crystal; method; remark; activation barrier from the separately adsorbed reactants [eV]
reaction N2H4* + Cl* → NH2NH* + HCl* on the Rh(100) surface; rev-vdW-DF2; "this method missed its lab check; only an estimate, as no saddle converged; a reactant or product has no intact minimum"; 1.67